Simulation summary

niccolite (AsNi), +0.75% uniaxial strain along [0001] by PBEsol (remark: without LO-TO splitting) → top optical phonon 289 cm⁻¹